Simulation summary

PET-OMat-S (machine-learned potential) predicts that Ga7N3Sb4 (R3) has a bulk modulus of 70 GPa.
evGW@r2SCAN predicts that Ba3Bi2O5Se (P4/mmm, tetragonal) (in the Ba3In2O5Se lattice) has a calculated band gap of 0.70 eV.
HSE gives the Y-Au-Li compound Y4Au3Li (P4/mmm, tetragonal) (biaxial ε_∥ = -1.2%, (001) plane) a lowest optical phonon at the zone centre (negative if imaginary) of 40.08 cm⁻¹.
PET-OMat-S (machine-learned potential) gives LaCo2PbSi (I4mm) an elastic constant C44 of 59.05 GPa, a Poisson's ratio (Hill average) of 0.298, a longitudinal speed of sound in a polycrystal of 3.881 km/s, a transverse speed of sound in a polycrystal of 2.082 km/s and an elastic Debye temperature of 258.5 K.
PET-OMAD-S (machine-learned potential) predicts that In3Al3P2Sb4 (P3m1) (at 6 GPa) (remark: without LO-TO splitting) has a top optical phonon of 450 cm-1.
PET-MAD-S 1.6 (machine-learned potential) predicts that the La-Zn-In compound La3ZnIn2 (P4/mmm, tetragonal) (biaxial ε_∥ = +2.25%, (001) plane) has an energy relative to the unstrained cell of 1.561 meV/atom and a mean in-plane stress, positive in tension of 0.417 GPa.
GGA-PBEsol gives the scandium indium aluminum nitride Sc3In2Al2N7 (R-3m, rhombohedral) (biaxial ε_∥ = +2%, (0001) plane) (remark: without LO-TO splitting) a top optical phonon of 660 cm-1.
GGA-PBEsol predicts that the niobium cobalt gallium antimonide Nb2Co2GaSb (I-42d, tetragonal) (remark: doubtful) has a mean electron mass of 0.27 m_e.
HSE predicts that the Y-Ru compound YRu (P6_3/mmc, hexagonal) (remark: without LO-TO splitting) has a top optical phonon of 332 cm-1.
MACE-MPA-0 (machine-learned potential) gives the Ba-Sr-Zn compound BaSr2Zn (P4/mmm, tetragonal) a bulk modulus of 18 GPa.
AM05 gives the Y-Ru-Al compound Y5RuAl4 (P4/mmm, tetragonal) (in the Sc5RuAl4 lattice) a calculated band gap of 0.00 eV.
DFT-LDA predicts that Bi2STeCl2 (P3m1, trigonal) has a lowest optical phonon at the zone centre (negative if imaginary) of 20.61 cm⁻¹.
DFT-LDA gives Ga2SbSe (P4/mmm, tetragonal) a volume of 21.7 Å³/atom.
HSE06+D3(BJ) predicts that LaH2I (R-3m, rhombohedral) (+4.5% [11-20]/[1-100] shear strain) has a lowest optical phonon at the zone centre (negative if imaginary) of 38.48 cm⁻¹.
HSE predicts that Ba2AuP (R3m) has a calculated smallest direct gap of 1.357 eV.
Experiment gives SiC (4H, P63mc) at ambient pressure a band gap of 3.2 eV (indirect). HSE predicts that 4H-SiC (P63mc) (at 15 GPa) has a calculated band gap of 3.19 eV.
HSE predicts that the Zr-Ag-Zn compound Zr4AgZn (P4/mmm, tetragonal) has a calculated band gap of 0.00 eV.
GFN1-xTB (tight binding) gives the V-Pd compound VPd7 (I4/mmm, tetragonal) a shear modulus (Hill average) of 29.81 GPa, a Young's modulus (Hill average) of 83.67 GPa, an elastic constant C11 of 163.2 GPa, an elastic constant C12 of 137.5 GPa, an elastic constant C13 of 134.2 GPa and an elastic constant C33 of 162.6 GPa.
r²SCAN predicts that Al2Si (P4/nmm) has a density of 2.827 g/cm³, a mean distance to the nearest neighbour of 2.599 Å, a lattice constant a of 3.810 Å, a lattice constant c of 6.638 Å and a mean distance from the Al site to its first shell of neighbours of 2.744 Å.
DFT-LDA predicts that the osmium ruthenium iron phosphide OsRuFe2P8 (C2/m, monoclinic) (remark: doubtful: the gap is so narrow that the bands may be inverted) has a mean electron mass of 1.13 m_e.
GW (G₀W₀@r2SCAN) gives the scandium silver telluride ScAgTe2 (P-42_1m, tetragonal) a calculated band gap of 1.27 eV.
r²SCAN predicts that HgO (I4/m) (remark: without LO-TO splitting) has a top optical phonon of 572 cm-1.
r²SCAN predicts that B3N2P (C222, orthorhombic) (at 6 GPa) has a longest distance from B to its first shell of neighbours of 1.836 Å and a change in volume of -2.112 %.
HSE predicts that the copper indium aluminum selenide Cu2InAlSe4 (I-4, tetragonal) (remark: without LO-TO splitting) has a top optical phonon of 349 cm-1.
GGA-PBEsol gives the cadmium beryllium telluride CdBe3Te4 (Pmm2, orthorhombic) a volume of 24.7 Å³/atom.
DFT-LDA predicts that the Sc-Pd-Cu compound ScPd2Cu (P4/mmm, tetragonal) has a volume of 14.1 Å³/atom.
r²SCAN predicts that Co4P4Se3S (R3, rhombohedral) has a mean electron mass of 3.80 m_e.
r²SCAN gives KAsF6 (R-3, rhombohedral) (+1.5% uniaxial strain parallel to [0001]) a calculated band gap of 6.54 eV.
optPBE-vdW predicts that the W-Rh-Al compound WRh2Al (I4/mmm, tetragonal) has a density of states within about 0.2 eV of the Fermi level of 0.881 states/eV per atom, a mean Fermi velocity of 2.895 10⁵ m/s, a Drude plasma energy (mean over directions) of 4.690 eV, a Drude plasma energy (in the basal plane) of 4.962 eV, a Drude plasma energy (along c) of 4.090 eV and a resistivity times mean free path, ρλ (mean over directions) of 8.206 10⁻¹⁶ Ω m².
DFT-LDA gives the Mn-Ga compound MnGa2 (P4/mmm, tetragonal) a net moment of 0.44 μB/atom.
rVV10+SOC gives the chromium telluride CrTe2 (Cmcm, orthorhombic) a calculated band gap of 0.00 eV.
PET-MAD-S 1.6 (machine-learned potential) gives Ba2CaNbO6 (C2/m) (-3% uniaxial strain along [100]) (remark: without LO-TO splitting) a top optical phonon of 762 cm-1.